Simulation summary

Compound, Symmetry, Case, Theory, Remark, Fe–N interatomic distance (4 closest N neighbours) [Å], Spring constant along the Fe–N axis for each of the 4 nearest N atoms [eV/Å²]
BN, F-43m, "Fe on B's site, charge +1", HSE06, "from a small supercell, whose images affect the defect strongly", 1.73, 25.7